Calculated properties

fcc Pt(110) on cubic ZnAl2O4(110) | r²SCAN+rVV10 with HSE06 band edges (remark: this method failed a lab check: a barrier's change between two metals on one substrate) | electron Schottky barrier: 3.01 eV | hole Schottky barrier: 3.03 eV
orthorhombic Hf3AlN(001) on cubic K2Se(110) | r²SCAN+rVV10 with HSE06 band edges (remark: this method failed a lab check: a barrier's change between two metals on one substrate) | electron Schottky barrier: 0.273 eV | hole Schottky barrier: 2.69 eV
cubic TiN(100) on rhombohedral RbLuSe2(10-14) | r²SCAN+rVV10 with HSE06 band edges (remark: this method failed a lab check: a barrier's change between two metals on one substrate) | electron Schottky barrier: 0.786 eV | hole Schottky barrier: 1.87 eV
trigonal PtSe2(0001) on orthorhombic MoO3(100) | r²SCAN+rVV10 with HSE06 band edges (remark: this method failed a lab check: a barrier's change between two metals on one substrate) | electron Schottky barrier: 0.307 eV | hole Schottky barrier: 2.90 eV
trigonal TiSe2(0001) on orthorhombic CuSbS2(001) | r²SCAN+rVV10 with HSE06 band edges (remark: this method failed a lab check: a barrier's change between two metals on one substrate) | electron Schottky barrier: 0.949 eV | hole Schottky barrier: 0.691 eV
P4/mmm TaRu(101) on P42/mnm MgSb2O6(100) | r²SCAN+rVV10 with HSE06 band edges (remark: this method failed a lab check: a barrier's change between two metals on one substrate) | electron Schottky barrier: -0.285 eV | hole Schottky barrier: 3.56 eV
tetragonal ZrH2(101) on chalcopyrite-type CuPN2(100) | r²SCAN+rVV10 with HSE06 band edges (remark: this method failed a lab check: a barrier's change between two metals on one substrate) | electron Schottky barrier: 2.06 eV | hole Schottky barrier: 1.22 eV
tetragonal WSi2(001) on cubic Lu2O3(100) | r²SCAN+rVV10 with HSE06 band edges (remark: this method failed a lab check: a barrier's change between two metals on one substrate) | electron Schottky barrier: 2.12 eV | hole Schottky barrier: 3.60 eV
Ti on Si(001) | r²SCAN with HSE06 band edges | electron Schottky barrier: 0.324 eV | hole Schottky barrier: 0.795 eV [measured: Ti on Si: Schottky barrier for electrons = 0.5 eV (n-type, doping below 1e17 cm-3), Schottky barrier for holes = 0.61 eV ((111) face, p-type)]
orthorhombic TiGe2(010) on trigonal CaMg2As2(0001) | r²SCAN+rVV10 with HSE06 band edges (remark: this method failed a lab check: a barrier's change between two metals on one substrate) | electron Schottky barrier: 1.24 eV | hole Schottky barrier: 0.602 eV
InGaAs2(110) with an Yb3Si5 overlayer | r²SCAN with HSE06 band edges (remark: this method failed a lab check: a barrier's change between two contacts on one III–V crystal; this method failed a lab check: a barrier's change between two nitrides or other such compounds on Si or Ge) | electron Schottky barrier: -0.302 eV | hole Schottky barrier: 0.821 eV
Fm-3m Cu(100) on Cmc21 SrBi2Ta2O9(100) | r²SCAN+rVV10 with HSE06 band edges (remark: this method failed a lab check: a barrier's change between two metals on one substrate) | electron Schottky barrier: 0.734 eV | hole Schottky barrier: 3.00 eV